{"compound": "B₂LiRh₂", "space_group": "Fddd, no. 70", "method": "r2SCAN", "E_form [eV atom⁻¹]": -0.35}
{"compound": "As₄CsFO₆", "space_group": "P1, no. 1", "method": "r2SCAN+rVV10", "E_form [eV atom⁻¹]": -1.52}
{"compound": "Fe₂O₇Sb₂Sr₈", "space_group": "R-3m, no. 166", "method": "r2SCAN", "E_form [eV atom⁻¹]": -2.20}
{"compound": "I₆K₂SnSr", "space_group": "P2₁/m, no. 11", "method": "r2SCAN", "E_form [eV atom⁻¹]": -1.40}
{"compound": "In₃NbTe₄", "space_group": "I-43m, no. 217", "method": "r2SCAN", "E_form [eV atom⁻¹]": -0.28}
{"compound": "potassium cyanide", "space_group": "I4mm, no. 107", "method": "r2SCAN+rVV10", "E_form [eV atom⁻¹]": -0.38, "expt.": "KCN (Fm-3m): formation enthalpy = -26.9 kcal/mol (298 K)"}
{"compound": "FeLa₃Sb₂Y₃", "space_group": "P-62m, no. 189", "method": "r2SCAN", "E_form [eV atom⁻¹]": -0.69}
{"compound": "lead hydroxyiodide", "space_group": "C2/m, no. 12", "method": "r2SCAN", "E_form [eV atom⁻¹]": -1.05}
{"compound": "Au₃I₇Rb₄", "space_group": "R3m, no. 160", "method": "PBE", "E_form [eV atom⁻¹]": -0.86}
{"compound": "Ta₂Te₃", "space_group": "C2/m, no. 12", "method": "rev-vdW-DF2", "E_form [eV atom⁻¹]": -0.33}
{"compound": "GdIrIn", "space_group": "P-62m", "method": "r2SCAN", "E_form [eV atom⁻¹]": -0.77}
{"compound": "Ho2Lu4O9", "space_group": "Cm", "method": "r2SCAN", "E_form [eV atom⁻¹]": -3.83}